Simulation summary

[transition-state theory on r2SCAN+rVV10 (no better than guessing on published processes)] bare Ru(0001) versus amorphous SiO2 with 4.1 OH per nm², initial uptake of bis(cyclopentadienyl)ruthenium after the inhibitor acetic acid (100 Pa; a full layer wherever it stays), precursor at 10 Pa (remark: this method missed its lab check on sticking probabilities; first steps on ideal surfaces, not a film's selectivity; one patch of a glass that a learned potential made; the slab has a lower form; this approach missed its lab check on selectivity; uptake on Ru(0001) may be too low; uptake on SiO2 may be too high): log10 of the Ru(0001)/SiO2 uptake rate ratio at 150 °C = -35.5, log10 of the Ru(0001)/SiO2 uptake rate ratio at 250 °C = -28.6